Computed values

| Formula | Symmetry | Case | Theory | Density of states within about 0.2 eV of the Fermi level [states/eV per atom] |
|---|---|---|---|---|
| Li3Mg4Ge | R-3m, #166 | using the Mg4Ag3Ge cell parameters | DFT-HSE06 | 0.248 |
| HfZrTa2NbC5 | Imm2 | +1.5% biaxial strain in the (001) plane | DFT (LDA) | 0.322 |